1. LaYAgAl [P4mm], (110) surface, d_slab = 7.6 Å: rev-vdW-DF2 density of states within about 0.2 eV of the Fermi level 1.056 states/eV per atom
2. ZrTa5Nb4 [P4/mmm], (110) surface, d_slab = 9.3 Å: LDA density of states within about 0.2 eV of the Fermi level 1.351 states/eV per atom
3. Co, (0001) film, about 10 Å thick, with Ir for the outermost Co: LDA density of states within about 0.2 eV of the Fermi level 1.127 states/eV per atom, spin polarisation near the Fermi level -10.78 %, largest spin moment on one atom 1.679 μB
4. WPd4 [I4/m], (001) surface, d_slab = 5.7 Å: r²SCAN+SOC density of states within about 0.2 eV of the Fermi level 0.874 states/eV per atom
5. TiMnGaC [P63mc], (10-10) surface, 12.8 Å film: GGA-PBEsol density of states within about 0.2 eV of the Fermi level 0.655 states/eV per atom, spin polarisation near the Fermi level -8.80 %
6. TaIrRh [P63/mmc], (10-10) surface, d_slab = 7.6 Å: rMS-RPBEl density of states within about 0.2 eV of the Fermi level 0.677 states/eV per atom
7. IrPt2, (10-10) film, ~12 Å slab cut parallel to {211} of the cubic parent structure, with Ni occupying the outermost Pt sites: r²SCAN density of states within about 0.2 eV of the Fermi level 1.109 states/eV per atom, spin polarisation near the Fermi level -7.76 %, largest spin moment on one atom 1.123 μB
8. Ga8Al3 [C2/m], (100) surface, 12.8 Å film: r²SCAN (remark: doubtful) density of states within about 0.2 eV of the Fermi level 0.321 states/eV per atom